{"formula": "tetragonal Co1 Fe2 Pd1", "sg": "P4/mmm, no. 123", "xc": "DFT (PBE)", "C12 [GPa]": 89.40, "C13 [GPa]": 150.2, "C33 [GPa]": 237.8, "C44 [GPa]": 94.48, "highest spin magnetic moment among all atomic sites [μB]": 2.872}
{"formula": "FePd", "sg": "P63/mmc", "xc": "DFT (PBEsol)", "C12 [GPa]": 158.3, "C13 [GPa]": 125.1, "C33 [GPa]": 347.9, "C44 [GPa]": 64.74, "highest spin magnetic moment among all atomic sites [μB]": 2.857, "Poisson's ratio from the Hill-averaged bulk and shear moduli": 0.335, "experimental value": "FePd (CuAu (L1_0) type, ordered, P4/mmm): ordered moment 2.9 μB (for Fe, extrapolated to 0 K, neutron diffraction and magnetization)"}
{"formula": "trigonal Mn1 Se2 Zn1", "sg": "P-3m1, no. 164", "xc": "DFT (PBEsol)", "C12 [GPa]": 57.87, "C13 [GPa]": 49.24, "C33 [GPa]": 119.0, "C44 [GPa]": 14.74, "highest spin magnetic moment among all atomic sites [μB]": 4.055, "Poisson's ratio from the Hill-averaged bulk and shear moduli": 0.373}
{"formula": "rhombohedral Cd1 Co1 O2", "sg": "R-3m, no. 166", "xc": "DFT (PBEsol)", "C12 [GPa]": 150.6, "C13 [GPa]": 156.8, "C33 [GPa]": 249.9, "C44 [GPa]": 54.80, "highest spin magnetic moment among all atomic sites [μB]": 2.490}
{"formula": "hexagonal Co1 Rh1", "sg": "P-6m2, no. 187", "xc": "DFT (PBE)", "C12 [GPa]": 146.6, "C13 [GPa]": 121.1, "C33 [GPa]": 403.1, "C44 [GPa]": 91.68, "highest spin magnetic moment among all atomic sites [μB]": 1.954}